First-principles data

La_i in a-SiCN:H ([H] = 39 at.%), charge +1, mean over cells by r2SCAN (remark: the glass is a bond-switching model) -> network deformation energy of the glass in the activated state of the diffusion hop 6.08 eV